r²SCAN+rVV10 gives Na$_{3}$Sr$_{3}$BiSb$_{2}$ (space group P-62m) a m$_{n}$* parallel to the (001) plane of 0.36 m₀ and an electron mass parallel to the c-axis of 0.12 m₀. r2SCAN predicts that Er$_{2}$Ti$_{2}$O$_{5}$S$_{2}$ (space group I4/mmm) has a m$_{n}$* parallel to the (001) plane of 0.61 m₀. r2SCAN predicts that TcP$_{2}$O$_{7}$ (space group P2$_{1}$) has an electron effective mass at 6° from [10−1] of 4.8 m₀, an electron effective mass along b of 5.4 m₀ and an electron effective mass at 15° from [101] of 26 m₀. r²SCAN+rVV10 gives C$_{18}$H$_{14}$FNO$_{3}$S (space group P-1) a m$_{e}$* at 30° from the (100) plane normal of 4.8 m₀, a m$_{e}$* (14° from [001]) of 9.5 m₀ and an effective mass of electrons (11° from the normal to the a–c plane) of 20 m₀. r²SCAN+rVV10 predicts that ZrBr$_{2}$ (space group P-1) has an effective mass of electrons at an angle of 7° to the crystallographic b axis of 2.5 m₀, a m$_{e}$* at 11° from the ab-plane normal of 6.9 m₀ and an electron mass 16° off the a-axis of 20 m₀. r2SCAN predicts that PrCrO4Cl (space group C2/m) has a m$_{e}$* (16° from [001]) of 2.1 m₀, a m$_{e}$* at 16° from the (100) plane normal of 2.9 m₀ and an electron effective mass along b of 3.9 m₀. r²SCAN+rVV10 predicts that Na$_{2}$CeYSe$_{4}$ (space group P2/m) has a m$_{e}$* at 2° from the (100) plane normal of 0.84 m₀, an electron effective mass along b of 0.89 m₀ and a m$_{e}$* (2° from [001]) of 0.97 m₀. r²SCAN+rVV10 gives CsIn$_{2}$Sn$_{2}$Cl$_{7}$ (space group Imm2) an electron effective mass along b of 1.0 m₀, an electron mass parallel to the c-axis of 1.4 m₀ and an electron effective mass along a of 1.8 m₀. r2SCAN predicts that GeAs$_{2}$O$_{4}$ (space group P2$_{1}$/c) has a m$_{e}$* (7° from [001]) of 0.73 m₀, a m$_{e}$* at 7° from the (100) plane normal of 1.4 m₀ and an electron effective mass along b of 2.1 m₀. r²SCAN+rVV10 gives CaPb$_{2}$P$_{2}$ (space group P6$_{3}$/mmc) a m$_{n}$* parallel to the (001) plane of 0.26 m₀ and an electron mass parallel to the c-axis of 0.33 m₀. r2SCAN gives Zn$_{3}$WN$_{4}$ (space group Pmn2$_{1}$) an electron effective mass along a of 1.0 m₀, an electron effective mass along b of 1.2 m₀ and an electron mass parallel to the c-axis of 1.5 m₀. r²SCAN+rVV10 predicts that C$_{9}$H$_{9}$CrNO$_{7}$ (space group Cc) has an electron mass parallel to the c-axis of 1.7 m₀, an electron effective mass along b of 15 m₀ and a conduction-band effective mass along the bc-plane normal of 22 m₀. r²SCAN+rVV10 gives K2LaPuSe4 (space group P2/m) an electron effective mass along b of 7.0 m₀, an electron mass 5° off the a-axis of 9.4 m₀ and a m$_{e}$* at 5° from the ab-plane normal of 48 m₀. r²SCAN+U predicts that Ni(NO$_{3}$)$_{2}$ (space group R-3) has a m$_{n}$* parallel to the (001) plane of 27 m₀ and an electron mass parallel to the c-axis of 24 m₀. r²SCAN+rVV10 predicts that Rb$_{4}$P$_{21}$I (space group Cmcm) has an electron mass parallel to the c-axis of 0.61 m₀, an electron effective mass along b of 1.0 m₀ and an electron effective mass along a of 4.1 m₀. r²SCAN+rVV10 gives C$_{3}$H$_{15}$Mo$_{3}$N$_{3}$S$_{4}$ (space group P-1) an electron mass 12° off the a-axis of 8.4 m₀, an electron effective mass at 18° from [111] of 12 m₀ and an electron effective mass at 9° from [01−1] of 18 m₀. r2SCAN gives BiB3S6 (space group P1) a m$_{e}$* at 30° from the (100) plane normal of 0.40 m₀, an electron effective mass at 25° from [1−1−1] of 1.4 m₀ and an electron effective mass at 8° from [11−1] of 3.4 m₀. r²SCAN+U gives Cu$_{3}$Mn(SeO$_{3}$)$_{4}$ (space group P-1) an electron mass parallel to the c-axis of 1.5 m₀, an electron effective mass at 17° from [110] of 7.5 m₀ and an electron effective mass at 10° from [1−10] of 18 m₀. r²SCAN+rVV10 predicts that NaY2US6 (space group R3) has a m$_{n}$* parallel to the (001) plane of 11 m₀ and an electron mass parallel to the c-axis of 4.7 m₀. r2SCAN gives Li$_{3}$CeSc$_{2}$Se$_{6}$ (space group C2/m) an electron effective mass along b of 0.66 m₀, a m$_{e}$* at 15° from the (100) plane normal of 0.68 m₀ and a m$_{e}$* (15° from [001]) of 0.88 m₀. r²SCAN+U gives PaV(PO4)2 (space group P-3m1) an electron mass parallel to the c-axis of 2.1 m₀. r²SCAN+rVV10 gives C$_{16}$H$_{10}$F$_{10}$KNO (space group P-1) an electron effective mass at 21° from [1−1−1] of 0.74 m₀, an electron effective mass at 19° from [111] of 0.88 m₀ and an electron effective mass at 4° from [01−1] of 1.2 m₀. r2SCAN gives Cm2(CN2)3 (space group C2/m) a m$_{e}$* at 2° from the ab-plane normal of 0.46 m₀, an electron effective mass along b of 2.5 m₀ and an electron mass 2° off the a-axis of 4.5 m₀. r2SCAN gives BeCdGe$_{2}$P$_{4}$ (space group I-4) a m$_{n}$* parallel to the (001) plane of 0.28 m₀ and an electron mass parallel to the c-axis of 0.39 m₀.